Calculations on Hf3 O8 Zr1 (No. 65) with GGA-PBE yield a computed smallest direct gap of 3.655 eV.

With revPBE, we obtain for Hf3 N8 Si3 (No. 5) a computed smallest direct gap of 1.848 eV.

With GGA-PBE, we obtain for Ga1 O6 Pb2 V1 (No. 123) (at 12 GPa) a lattice constant a of 3.832 Å, a lattice constant c of 7.701 Å, a density of 9.265 g/cm³, a mean distance to the nearest neighbour of 2.030 Å, a shortest distance from Pb to its first shell of neighbours of 2.629 Å and a longest distance from Pb to its first shell of neighbours of 2.807 Å.

Calculations on Ir1 Li2 O6 Os1 (No. 146) with GGA-PBEsol yield a density of states within about 0.2 eV of the Fermi level of 0.438 states/eV per atom.